Calculations on Ru(10-11): cyclo[C(CHC)CH(O)CHCCHCH]* → cyclo[C(CHC)CH(O)CHCCCH]* + H* with RPBE//rev-vdW-DF2 (remark: not checked against measurements) yield a reaction energy (each species adsorbed separately) of 0.04 eV.